DFT results

crystal; space group; case; functional; result
Cu3 Ga3 Se2 Te4; Cc; V_Te^{×} center (site 4 of 4), supercell of 24 atoms; LDA; calculated E_gap (HOMO-LUMO) 0.167 eV
Ir1 Sc1 Y1; P31m; Zr_Y center, substitution level 1/9; PBEsol; DOS near EF (about ±0.4 eV) 1.001 states/eV per atom
TaPt5; -; (110) film, about 14 Å thick ({311} on the underlying cubic axes); vdW-DF-C09; electron work function 5.2 eV
Hf3 Mn4 Ta1; P4/mmm; (110) surface plane, film 4.4 angstroms in thickness; PBEsol; "DOS near EF (about ±0.2 eV) 1.224 states/eV per atom; degree of spin polarisation around EF -40.80 %; largest atomic spin magnetic moment 2.022 Bohr magnetons"